- Ca<sub>2</sub>PtGa<sub>6</sub> in P-3m1: DFT-r2SCAN interband ε2 (3 eV) 13, interband ε2 (5 eV) 6.4
- Mg<sub>3</sub>TiPd<sub>2</sub> in Fd-3m: DFT-r2SCAN interband ε2 (3 eV) 11, interband ε2 (5 eV) 6.0
- MgZrSb in P4/nmm: DFT-r2SCAN interband ε2 (0.5 eV) 2.3, interband ε2 (0.75 eV) 2.6, interband ε2 (1 eV) 2.5, interband ε2 (1.25 eV) 2.9, interband ε2 (1.5 eV) 5.3, interband ε2 (2 eV) 13
- Ni3PdAl4 in P4/mmm: DFT-r2SCAN interband ε2 (3 eV) 14, interband ε2 (5 eV) 7.9
- YNiZn<sub>3</sub> in P2<sub>1</sub>/m: DFT-r2SCAN interband ε2 (0.5 eV) 110, interband ε2 (0.75 eV) 65, interband ε2 (1 eV) 42, interband ε2 (1.25 eV) 30, interband ε2 (1.5 eV) 20, interband ε2 (2 eV) 13
- Sr<sub>2</sub>Ir<sub>3</sub>ZnSi<sub>4</sub> in P-4m2: DFT-r2SCAN interband ε2 (0.5 eV) 79, interband ε2 (0.75 eV) 54, interband ε2 (1 eV) 42, interband ε2 (1.25 eV) 28, interband ε2 (1.5 eV) 24, interband ε2 (2 eV) 9.7
- LaIrGe<sub>2</sub> in Cmcm: DFT-r2SCAN interband ε2 (0.5 eV) 40, interband ε2 (0.75 eV) 28, interband ε2 (1 eV) 22, interband ε2 (1.25 eV) 19, interband ε2 (1.5 eV) 16, interband ε2 (2 eV) 14
- Ba<sub>2</sub>Cu<sub>3</sub>AlGe<sub>4</sub> in P-4m2: DFT-r2SCAN interband ε2 (0.5 eV) 57, interband ε2 (0.75 eV) 26, interband ε2 (1 eV) 16, interband ε2 (1.25 eV) 13, interband ε2 (1.5 eV) 11, interband ε2 (2 eV) 10
- WNi<sub>12</sub>Ge<sub>3</sub> in P4/mmm: DFT-r2SCAN interband ε2 (3 eV) 15, interband ε2 (5 eV) 8.9
- Sc3ZnGa2 in P-3m1: DFT-r2SCAN interband ε2 (3 eV) 15, interband ε2 (5 eV) 7.9
- La3Cu4Ga4 in Immm: DFT-r2SCAN interband ε2 (3 eV) 8.7, interband ε2 (5 eV) 7.8
- MoPd in Pmma: DFT-r2SCAN interband ε2 (3 eV) 27, interband ε2 (5 eV) 10
- CuHg<sub>2</sub>GaSe<sub>4</sub> in I-42m: r2SCAN+rVV10 interband ε2 (3 eV) 5.4, interband ε2 (5 eV) 7.5
- Mo<sub>3</sub>N<sub>2</sub> in R-3m: DFT-r2SCAN interband ε2 (3 eV) 21, interband ε2 (5 eV) 15
- AgTeSe2 in I4mm: DFT-r2SCAN interband ε2 (3 eV) 6.3, interband ε2 (5 eV) 4.9
- InCu4Tb in F-43m: DFT-r2SCAN interband ε2 (3 eV) 12, interband ε2 (5 eV) 7.8